{"compound": "gas-phase dissociation GaMe3(CO)⁻ → GaMe2(CO)⁻ + CH3", "method": "ωB97M-V//ωB97X-D3(BJ)", "remark": "not checked against measurements", "fragmentation energy at 0 K [eV]": 2.63}